Calculated properties

| compound | symmetry | system | functional | remark | result |
|---|---|---|---|---|---|
| methylated amorphous SiO2 with 2.8 Si-CH3/nm² and 1.4 OH/nm² (model of SiOCH) | - | reaction O-[C3H9Si]* + Ru(EtCp)2 → O-Ru(EtCp)* + [C3H9Si]EtCp (Ru(EtCp)2 = bis(ethylcyclopentadienyl)ruthenium) at a full inhibitor layer of (dimethylamino)trimethylsilane (bound by SiMe3(NMe2) + H* → SiC3H9* + C2H7N; 0.7 per nm²), A = 1.45 nm² per cell | rev-vdW-DF2//r2SCAN+rVV10 | not checked against measurements; one patch of a glass that a learned potential made; the slab may have a lower form | ΔE_rxn (separated reactants → adsorbed products) 2.37 eV; E(separated products) − E(separated reactants) 3.40 eV |
| monoclinic hafnium oxide | P2_1/c, monoclinic | Cr-for-Hf substitution, net magnetization 2 μB (q = 0), 3 μB (q = -1) | HSE06 + one-dimensional multiphonon theory | the host also self-traps holes; other routes probably dominate; such values missed their lab check badly, and real capture can be far faster | direct multiphonon-emission cross section for valence-band hole capture at 300 K, q = -1 1.4e-15 cm²; direct multiphonon-emission cross section for valence-band hole capture at 150 K, q = -1 2.2e-15 cm²; direct multiphonon-emission cross section for valence-band hole capture at 450 K, q = -1 1.3e-15 cm²; hole capture coefficient Cp at 300 K by direct multiphonon capture, initial charge state -1 9.5e-09 cm³/s; apparent activation energy Eσ for hole capture at charge -1, from the cross-section near 300 K -0.01 eV |
| a-InGaZnO4 at a low density of 4.75 g/cm³ | - | O atom (neighbours Ga at 1.81 Å (which has 4 O), Ga at 1.89 Å (4 O), Zn at 2.04 Å (4 O)), undefected host, quenched structure no. 4 | r2SCAN ΔSCF | not checked against measurements; a learned potential made the glass | ΔBE(O 1s) relative to the O mean in the defect-free film -0.23 eV |
| bare Ru(0001) | - | reaction benzotriazole → C6H5N3* (with its ring open), 1.01 nm² cell | r2SCAN+rVV10 | - | interatomic N–N distance at the TS for a bond that breaks 1.95 Å; lower bound on the saddle-point imaginary frequency 289 cm^-1; ZPE correction to ETS (reference: separated reactants) -0.18 eV |